According to r2SCAN, YOBr (P4/nmm, #129) has a heat of formation of -3.2 eV atom⁻¹.
At the PBEsol level, GaIr2Mg (Fm-3m, #225) shows an electrical resistivity due to phonon scattering at room temperature along the least resistive direction of 2.90 μΩ·cm, a maximum-to-minimum directional resistivity ratio of 1.00, a resistivity due to phonon scattering at 77 K, calculated with Ziman's formula of 0.52 μΩ·cm, a phonon-limited (1/ρ)(dρ/dT) at room temperature of 0.36 % per K, an electron mean free time in the Drude model at room temperature of 35.7 fs and a PBEsol plasma energy of 6.88 eV.
According to PET-OMAD, TlSc (Pm-3m, #221) has an isochoric thermal pressure coefficient γV (ML potential, 300 K) of 3.69 MPa/K.
At the HSE06 level, TlK2Cl3 (Cmmm, #65) shows a theoretical smallest direct band-gap energy Eg,dir of 4.54 eV and a bandgap calculated with spin–orbit coupling (SOC) of 3.47 eV.
According to PBEsol, Pd3Ca2Si (R-3m, #166) has an electrical resistivity due to phonon scattering at room temperature along the least resistive direction of 7.78 μΩ·cm, a maximum-to-minimum directional resistivity ratio of 2.29, a resistivity due to phonon scattering at 77 K, calculated with Ziman's formula of 1.79 μΩ·cm, a phonon-limited (1/ρ)(dρ/dT) at room temperature of 0.37 % per K, an electron mean free time in the Drude model at room temperature of 23.5 fs and a PBEsol plasma energy of 4.09 eV.
At the PBE level, YLaTe (I4/mmm, #139) shows a cell volume per atom of 30 Å^3/atom.
According to r2SCAN+rVV10, NiAs-type BiNi (P6_3/mmc, #194) has a cell volume per atom of 19 Å^3/atom.
At the PBE, for the best-conducting or the mean polarisation level, Al3GaNi3Si2 (I-4m2, #119) (wavelength: 633, thickness: 10) shows a lowest plasmon energy ħω_p (highest-conductivity or averaged polarization) of 1.91 eV.